Calculated properties

r²SCAN run on an O vacancy holding one H in amorphous InGaZnO4, charge -1, with H bonded to Ga at 1.55 Å, and 2.58 Å from the nearest O (remark: a learned potential made the glass; this method's wavenumbers just missed their lab check) finished: highest-frequency H vibrational mode (harmonic) = 1973 cm-1, Bader charge on H = -0.40 e